A neutral missing Ga atom (site 4 of 7) in Ga$_7$P$_6$Sb [R3m, #160] (42-atom supercell, referenced to the pure elements) was studied in MACE-MPA-0 (machine-learned potential), where its defect formation enthalpy ΔH$_f$ equals 2.96 eV.
A neutral Ga-on-Ni antisite in LaRh2NiGa4 [R-3m] (32-atom cell, from the pure elements) was studied in PBEsol, where its defect formation enthalpy ΔH$_f$ equals 1.58 eV.
A neutral missing Y atom in CuYSi [P6$_3$/mmc, #194] (24-atom supercell, referenced to the pure elements) was studied in PET-OMAD-S (machine-learned potential), where its defect formation enthalpy ΔH$_f$ equals 4.48 eV.
Within BEEF-vdW, a neutral Rh-on-Zn antisite in ZnRh$_2$Ba [R3m, #160] (32-atom supercell, referenced to the pure elements) (remark: doubtful: it includes the strain energy of another functional's geometry) is found to have a defect formation enthalpy ΔH$_f$ of 0.78 eV.
A neutral Mo-on-Pt antisite in PtCr$_4$Mo [F-43m, #216] (24-atom supercell, referenced to the pure elements) was studied in PBEsol, where its defect formation enthalpy ΔH$_f$ equals 0.62 eV.
A neutral missing Ba atom in Al$_3$AgBa [I4mm, #107] (25-atom supercell, referenced to the pure elements) was studied in r²SCAN, where its defect formation enthalpy ΔH$_f$ equals 3.41 eV.
A neutral Te vacancy in Cd8S5SeTe2 [Pmm2] (32-atom cell, from the pure elements) was studied in r²SCAN+D4 (remark: doubtful: it includes the strain energy of another functional's geometry), where its defect formation enthalpy ΔH$_f$ equals 2.88 eV.
A neutral H interstitial in Bi$_3$Pd$_2$Ba [R-3m, #166] (24-atom supercell, referenced to the pure elements) was studied in vdW-DF2 (remark: doubtful: it includes the strain energy of another functional's geometry), where its defect formation enthalpy ΔH$_f$ equals 1.33 eV.
A neutral Sn self-interstitial in SnTi$_2$ZrS$_8$ [P2/m, #10] (24-atom supercell, referenced to the pure elements) was studied in r²SCAN+D3(BJ)-ATM, where its defect formation enthalpy ΔH$_f$ equals 0.48 eV.
A neutral Se self-interstitial in PdTeSe [P2$_1$/m, #11] (48-atom supercell, referenced to the pure elements) was studied in HSE06 (remark: doubtful: it includes the strain energy of another functional's geometry), where its defect formation enthalpy ΔH$_f$ equals 2.46 eV.
Within HSE06, a neutral missing Te atom (site 1 of 2) in Mo$_6$CaTe$_6$ [P-6, #174] (26-atom supercell, referenced to the pure elements) (remark: doubtful: it includes the strain energy of another functional's geometry) is found to have a defect formation enthalpy ΔH$_f$ of 2.47 eV.
Within PET-MAD-S 1.6 (machine-learned potential), a neutral Ga-on-La antisite in ordered LaGa$_{0.5}$Al$_{3.5}$ [P-4m2, #115] (30-atom supercell, referenced to the pure elements) is found to have a defect formation enthalpy ΔH$_f$ of 3.82 eV.
A neutral Cu interstitial in NiPt$_2$Cs$_2$Se$_4$ [Fmmm, #69] (36-atom supercell, referenced to the pure elements) was studied in r²SCAN, where its defect formation enthalpy ΔH$_f$ equals 2.16 eV.
Within SevenNet-0 (machine-learned potential), a neutral Ge-on-Si antisite (site 1 of 2) in Sn$_3$Ge$_3$Si [Cm, #8] (42-atom supercell, referenced to the pure elements) is found to have a defect formation enthalpy ΔH$_f$ of -0.17 eV.
A neutral B self-interstitial in AlGa$_2$B$_3$As$_6$ [Cm, #8] (48-atom supercell, referenced to the pure elements) was studied in r²SCAN+D3(BJ) (remark: doubtful: it includes the strain energy of another functional's geometry), where its defect formation enthalpy ΔH$_f$ equals 2.78 eV.
A neutral Br-on-Na antisite (site 1 of 2) in SnCdNa$_2$Br$_6$ [R3, #146] (30-atom supercell, referenced to the pure elements) was studied in LDA (remark: doubtful: it includes the strain energy of another functional's geometry), where its defect formation enthalpy ΔH$_f$ equals 3.25 eV.
A neutral Ne interstitial in La4BiAs2 [P21/m] (28-atom cell, from the pure elements) was studied in r²SCAN, where its defect formation enthalpy ΔH$_f$ equals 1.11 eV.
Within PBEsol, a neutral Ba-on-Hg antisite in SnHgSrBa [F-43m, #216] (32-atom supercell, referenced to the pure elements) is found to have a defect formation enthalpy ΔH$_f$ of 1.11 eV.
A neutral missing Ti atom (site 1 of 2) in Pt$_3$Ti$_3$GeSi$_2$ [Imm2, #44] (36-atom supercell, referenced to the pure elements) was studied in HSE06 (remark: doubtful: it includes the strain energy of another functional's geometry), where its defect formation enthalpy ΔH$_f$ equals 5.09 eV.
A neutral missing Sc atom (5-fold site) in Sc$_8$P$_3$Te$_3$S [R-3m, #166] (30-atom supercell, referenced to the pure elements) was studied in PBEsol, where its defect formation enthalpy ΔH$_f$ equals 2.46 eV.
A neutral Zn-on-Pt antisite in ZnPtRhNb [I-4m2, #119] (32-atom supercell, referenced to the pure elements) was studied in r²SCAN+SOC (remark: doubtful: it includes the strain energy of another functional's geometry), where its defect formation enthalpy ΔH$_f$ equals 1.56 eV.
Within optB88-vdW, a neutral Pt vacancy in Mg2PtGaO6 [R3] (40-atom cell, from the pure elements) (remark: doubtful: it includes the strain energy of another functional's geometry) is found to have a defect formation enthalpy ΔH$_f$ of 6.80 eV.
A neutral Te interstitial in HgZn3Te4 [Pmm2] (32-atom cell, from the pure elements) was studied in r²SCAN, where its defect formation enthalpy ΔH$_f$ equals 2.37 eV.
Within PBEsol, a neutral missing Zn atom (site 1 of 2) in ordered Zr$_{2.5}$Ti$_{0.5}$Zn$_2$ [P4/mmm, #123] (40-atom supercell, referenced to the pure elements) is found to have a defect formation enthalpy ΔH$_f$ of 1.69 eV.
Within HSE06, a neutral Ag-on-Pd antisite in PdAg3 [Pmmn] (32-atom cell, Pd-rich) (remark: doubtful: it includes the strain energy of another functional's geometry) is found to have a defect formation enthalpy ΔH$_f$ of 0.57 eV.
A neutral missing Sc atom in magnesium scandium selenide spinel (28-atom supercell, referenced to the pure elements) was studied in MACE-MPA-0 (machine-learned potential) (remark: doubtful: the cell, or its vacuum, may be too small for this result), where its defect formation enthalpy ΔH$_f$ equals 5.96 eV.
A neutral Cu interstitial in ZnBeS$_2$ [Pna2$_1$, #33] (32-atom supercell, referenced to the pure elements) was studied in r²SCAN+D3(BJ), where its defect formation enthalpy ΔH$_f$ equals 3.85 eV.
Within r²SCAN+D3(BJ), a neutral H interstitial in VNbI$_6$ [P-31m, #162] (24-atom supercell, referenced to the pure elements) (remark: doubtful) is found to have a defect formation enthalpy ΔH$_f$ of 2.10 eV.
Within r²SCAN, a neutral Cr vacancy (6-fold site) in KCr3O8 [P-1] (36-atom cell, from the pure elements) (remark: doubtful: two programs disagree under PBEsol) is found to have a defect formation enthalpy ΔH$_f$ of 9.15 eV.
A neutral Zr-on-Ti antisite in PdTi$_2$ZrO [I4/mcm, #140] (30-atom supercell, referenced to the pure elements) was studied in SCAN+rVV10 (remark: doubtful: it includes the strain energy of another functional's geometry), where its defect formation enthalpy ΔH$_f$ equals 0.32 eV.
Within r²SCAN, neutral antisite vanadium on the chromium sublattice (site 1 of 2) in Cr2MoVO6 [R3] (40 atoms per supercell, pure elements as reference) (remark: doubtful: it includes the strain energy of another functional's geometry) is found to have a defect formation enthalpy ΔH$_f$ of -0.45 eV.
Within r²SCAN+SOC, a neutral missing Ag atom (site 2 of 3) in InAg$_3$Mg$_4$ [P4/mmm, #123] (64-atom supercell, referenced to the pure elements) (remark: doubtful: it includes the strain energy of another functional's geometry) is found to have a defect formation enthalpy ΔH$_f$ of 0.65 eV.